We ran r²SCAN+rVV10 on iPrOH adsorbed on bare CoSi2(111), ending in a Si-Co-Si trilayer (coverage 0.91 per nm², intact) and found that its shortest bond from adsorbate O to surface Si is 1.86 Å, its largest change in C-O bond length on adsorption is 0.070 Å, its largest change in C-C bond length on adsorption is -0.014 Å and its largest change in O-H bond length on adsorption is 0.012 Å.